Computed values

Compound, Case, Functional, Remark, ¹¹⁵In quadrupolar coupling constant C_Q [MHz], EFG asymmetry parameter η
amorphous InGaZnO4, "In atom (neighbours O at 2.11, 2.12, 2.16, 2.18, 2.30 and 2.41 Å; nearest metal Ga at 3.00 Å; 2.46 Å from the defect) at interstitial H (charge +1; as a hydroxyl; nearest metals Zn at 2.3 Å, Zn at 2.5 Å, In at 2.5 Å, In at 2.6 Å and In at 2.8 Å)", LAK on r2SCAN geometries, "such values missed their lab check, which had only other elements; a learned potential made the glass", -204, 0.33